First-principles data

Formula; Space group; System; Theory; Calculated smallest direct gap [eV]
PbSnTe2; R-3m; (11-20) surface, 4.5 Å film; HSE; 1.489